| crystal | case | theory | remark | ⟨d_M–F⟩ for μ_2-F at the higher-E_vac surface [Å] | Bader charge averaged over F atoms bound to 2 cations on the face of higher vacuum level [e] | ⟨d_M–O⟩ for μ_2-O at the higher-E_vac surface [Å] | Bader charge averaged over O atoms bound to 2 cations on the face of higher vacuum level [e] | ⟨d_M–O⟩ for μ_3-O at the higher-E_vac surface [Å] | Bader charge averaged over O atoms bound to 3 cations on the face of higher vacuum level [e] |
|---|---|---|---|---|---|---|---|---|---|
| unsupported 6-cation-layer Hf0.5Zr0.5O2 (010) slab cleaved from the antipolar Pbca phase | indices defined for lattice constants 10.0, 5.2, 5.1 Å, hafnium and zirconium occupying alternate planes, double-sided adsorption with 2 HF per side in a 51 Å² cell | r2SCAN+rVV10 | not checked against measurements; sensitive to the arrangement of H | 2.14 | -0.76 | 1.98 | -1.25 | 2.11 | -1.33 |